Simulation summary

Calculations on the reaction O-H* + WF6 → O-WF5* + HF on amorphous SiO2 surface with an OH density of 4.1 nm⁻² (1.45 nm² cell, gas at 10 Pa) with transition-state theory on optB88-vdW//r2SCAN+rVV10 (remark: r2SCAN+rVV10 missed its lab check on sticking probabilities; one patch of a glass that a learned potential made; the slab has a lower form) yield a base-10 logarithm of the per-site net rate in s⁻¹ at 150 °C, assuming no competing reactions of -2.4, a base-10 logarithm of the per-site net rate in s⁻¹ at 250 °C, assuming no competing reactions of -2.2, a base-10 logarithm of the per-site net rate in s⁻¹ at 350 °C, assuming no competing reactions of -2.0 and a base-10 logarithm of the per-site net rate in s⁻¹ at 450 °C, assuming no competing reactions of -1.9.
Calculations on the reaction Ru(dmbd)(CO)3 → Ru(dmbd)(CO)2* + CO* (Ru(dmbd)(CO)3 = tricarbonyl(2,3-dimethylbutadiene)ruthenium) at a full inhibitor layer of (dimethylamino)trimethylsilane (bound by SiMe3(NMe2) → SiC5H14N* + ½ H2; 1.9 per nm²), less one molecule per cell, on pristine Ru(0001) (1.57 nm² cell, gas at 10 Pa) with transition-state theory on optB88-vdW//r2SCAN+rVV10 (remark: not checked against measurements; from a constrained structure, not a true saddle; the product can fall back, so it assumes a further step that takes 1 s; with estimated vibrations) yield a base-10 logarithm of the per-site net rate in s⁻¹ at 150 °C, assuming no competing reactions of 3.7, a base-10 logarithm of the per-site net rate in s⁻¹ at 250 °C, assuming no competing reactions of 3.1 and a base-10 logarithm of the per-site net rate in s⁻¹ at 350 °C, assuming no competing reactions of 2.6.
With transition-state theory on optB88-vdW//r2SCAN+rVV10, we obtain for the reaction Hf(NEtMe)4 → C12H31HfN4* + H* (by C-H scission; Hf(NEtMe)4 = tetrakis(ethylmethylamido)hafnium) at a full inhibitor layer of acetylacetone (enol) (bound by Hacac → C5H7O2* + ½ H2; 2.7 per nm²) on bare Cu(111) (1.48 nm² cell, gas at 10 Pa) (remark: not checked against measurements; a product has no bond to the surface, and might desorb; assumes that the H is carried off; the inhibitors move aside, over an unknown barrier; with estimated vibrations) a base-10 logarithm of the per-site net rate in s⁻¹ at 150 °C, assuming no competing reactions of -6.2, a base-10 logarithm of the per-site net rate in s⁻¹ at 250 °C, assuming no competing reactions of -5.5 and a base-10 logarithm of the per-site net rate in s⁻¹ at 350 °C, assuming no competing reactions of -5.2.
With transition-state theory on HSE06-D3(BJ)//r2SCAN+rVV10, we obtain for the reaction O-[C4H12NSi]* + Hf(NEtMe)4 → O-Hf(NEtMe)3* + [C4H12NSi]NEtMe (Hf(NEtMe)4 = tetrakis(ethylmethylamido)hafnium) at a full inhibitor layer of bis(dimethylamino)dimethylsilane (bound by SiMe2(NMe2)2 + H* → SiC4H12N* + C2H7N; 1.7 per nm²), less one molecule per cell, on amorphous HfO2 with 6.7 OH per nm² (1.19 nm² cell, gas at 10 Pa) (remark: not checked against measurements; crowded by its periodic images; from a constrained structure, not a true saddle; one patch of a glass that a learned potential made; with estimated vibrations) a base-10 logarithm of the per-site net rate in s⁻¹ at 150 °C, assuming no competing reactions of -7.7, a base-10 logarithm of the per-site net rate in s⁻¹ at 250 °C, assuming no competing reactions of -5.1 and a base-10 logarithm of the per-site net rate in s⁻¹ at 350 °C, assuming no competing reactions of -5.4.
With transition-state theory on rev-vdW-DF2//r2SCAN+rVV10, we obtain for the reaction WCl5 → WCl4* + Cl* on pristine W(110) (1.13 nm² cell, gas at 10 Pa) (remark: this method missed its lab check on sticking probabilities; a lower, reacted state exists; an upper limit; no saddle was found) a base-10 logarithm of the per-site net rate in s⁻¹ at 150 °C, assuming no competing reactions of 4.1, a base-10 logarithm of the per-site net rate in s⁻¹ at 250 °C, assuming no competing reactions of 4.1, a base-10 logarithm of the per-site net rate in s⁻¹ at 350 °C, assuming no competing reactions of 4.0 and a base-10 logarithm of the per-site net rate in s⁻¹ at 450 °C, assuming no competing reactions of 4.0.
Calculations on the reaction O-[C4H12NSi]* + MoO2Cl2 → O-MoOCl2(O[C4H12NSi])* at a full inhibitor layer of bis(dimethylamino)dimethylsilane (bound by SiMe2(NMe2)2 + H* → SiC4H12N* + C2H7N; 2.0 per nm²) on beta-Si3N4 (0001) with 6.0 OH and 6.0 NH groups per nm² (1.50 nm² cell, gas at 10 Pa) with transition-state theory on optB88-vdW//r2SCAN+rVV10 (remark: not checked against measurements; from a constrained structure, not a true saddle; the slab has a lower form; with estimated vibrations) yield a base-10 logarithm of the per-site net rate in s⁻¹ at 250 °C, assuming no competing reactions of -18.2, a base-10 logarithm of the per-site net rate in s⁻¹ at 400 °C, assuming no competing reactions of -14.5 and a base-10 logarithm of the per-site net rate in s⁻¹ at 550 °C, assuming no competing reactions of -12.2.
Calculations on the reaction MoCl5 → MoCl4* + Cl* at a full inhibitor layer of bis(dimethylamino)dimethylsilane (bound by SiMe2(NMe2)2 + H* → SiC4H12N* + C2H7N; 1.8 per nm²), less one molecule per cell, on amorphous Al2O3 surface with an OH density of 7.2 nm⁻² (1.11 nm² cell, gas at 10 Pa) with transition-state theory on r2SCAN+rVV10 (remark: not checked against measurements; one patch of a glass that a learned potential made; the product can fall back, so it assumes a further step that takes 1 s; the slab has a lower form; with estimated vibrations) yield a base-10 logarithm of the per-site net rate in s⁻¹ at 250 °C, assuming no competing reactions of -3.4, a base-10 logarithm of the per-site net rate in s⁻¹ at 400 °C, assuming no competing reactions of -3.6 and a base-10 logarithm of the per-site net rate in s⁻¹ at 550 °C, assuming no competing reactions of -5.4.
Calculations on the reaction MoO2Cl2 → MoO2Cl* + Cl* at a full inhibitor layer of aniline (bound by aniline → C6H6N* + ½ H2; 2.6 per nm²), less one molecule per cell, on pristine Mo(110) (1.54 nm² cell, gas at 10 Pa) with transition-state theory on r2SCAN+rVV10 (remark: not checked against measurements; the product can fall back, so it assumes a further step that takes 1 s; with estimated vibrations) yield a base-10 logarithm of the per-site net rate in s⁻¹ at 250 °C, assuming no competing reactions of -0.4, a base-10 logarithm of the per-site net rate in s⁻¹ at 400 °C, assuming no competing reactions of -0.3 and a base-10 logarithm of the per-site net rate in s⁻¹ at 550 °C, assuming no competing reactions of -0.3.
Calculations on the reaction O-H* + Ru(EtCp)2 → O-Ru(EtCp)* + EtCpH (Ru(EtCp)2 = bis(ethylcyclopentadienyl)ruthenium) at a full inhibitor layer of ethanol (bound by EtOH + OH* → C2H5O* + H2O; 4.7 per nm²), less one molecule per cell, on amorphous Ta2O5 surface with an OH density of 4.7 nm⁻² (1.27 nm² cell, gas at 10 Pa) with transition-state theory on rev-vdW-DF2//r2SCAN+rVV10 (remark: not checked against measurements; from a constrained structure, not a true saddle; one patch of a glass that a learned potential made; the slab has a lower form; with estimated vibrations) yield a base-10 logarithm of the per-site net rate in s⁻¹ at 150 °C, assuming no competing reactions of -15.3, a base-10 logarithm of the per-site net rate in s⁻¹ at 250 °C, assuming no competing reactions of -12.8 and a base-10 logarithm of the per-site net rate in s⁻¹ at 350 °C, assuming no competing reactions of -11.1.
With transition-state theory on r2SCAN+rVV10, we obtain for the reaction Mo(MeCp)(CO)2(NO) → MoC8H7NO3* (in which the surface's Si-Si bond parts; Mo(MeCp)(CO)2(NO) = dicarbonyl(methylcyclopentadienyl)(nitrosyl)molybdenum) on 2×1-reconstructed Si(100) with both atoms of each dimer terminated by one H apiece (1.18 nm² cell, gas at 10 Pa) (remark: this method missed its lab check on sticking probabilities; a higher saddle may lie on the way; other bonds change too; with estimated vibrations) a base-10 logarithm of the per-site net rate in s⁻¹ at 150 °C, assuming no competing reactions of -25.2, a base-10 logarithm of the per-site net rate in s⁻¹ at 250 °C, assuming no competing reactions of -20.6, a base-10 logarithm of the per-site net rate in s⁻¹ at 350 °C, assuming no competing reactions of -17.5 and a base-10 logarithm of the per-site net rate in s⁻¹ at 450 °C, assuming no competing reactions of -15.2.
Calculations on the reaction [C4H7O]* + Hf(NMe2)4 → NMe2* + [C4H7O]Hf(NMe2)3* (Hf(NMe2)4 = tetrakis(dimethylamido)hafnium) at a full inhibitor layer of butanal (bound by butanal → C4H7O* + ½ H2; 5.6 per nm²), less one molecule per cell, on bare TiN(100) surface (1.78 nm² cell, gas at 10 Pa) with transition-state theory on optB88-vdW//r2SCAN+rVV10 (remark: not checked against measurements; an unconfirmed saddle; the product can fall back, so it assumes a further step that takes 1 s; with estimated vibrations) yield a base-10 logarithm of the per-site net rate in s⁻¹ at 150 °C, assuming no competing reactions of -27.3, a base-10 logarithm of the per-site net rate in s⁻¹ at 250 °C, assuming no competing reactions of -26.1 and a base-10 logarithm of the per-site net rate in s⁻¹ at 350 °C, assuming no competing reactions of -25.3.
Calculations on the reaction O-H* + HfCp(OMe)3 → O-Hf(C5H5)(OMe)2* + MeOH (HfCp(OMe)3 = (cyclopentadienyl)trimethoxohafnium) on hydroxylated monoclinic ZrO2(-111), with 4.5 bridging OH per nm² (1.33 nm² cell, gas at 10 Pa) with transition-state theory on r2SCAN+rVV10 (remark: this method missed its lab check on sticking probabilities; a lower path may exist; includes a rearrangement of the surface; with estimated vibrations) yield a base-10 logarithm of the per-site net rate in s⁻¹ at 150 °C, assuming no competing reactions of -0.7, a base-10 logarithm of the per-site net rate in s⁻¹ at 250 °C, assuming no competing reactions of 1.6, a base-10 logarithm of the per-site net rate in s⁻¹ at 350 °C, assuming no competing reactions of 3.1 and a base-10 logarithm of the per-site net rate in s⁻¹ at 450 °C, assuming no competing reactions of 3.9.